DFT results

formula	symmetry	functional	remark	ΔE_mix vs. R-3c Cs4PbCl6 and R-3c Rb4PbCl6 [meV atom⁻¹]
Cs3Rb5Pb2Cl12	R32	PW91	doubtful: it includes the strain energy of another functional's geometry	-1.459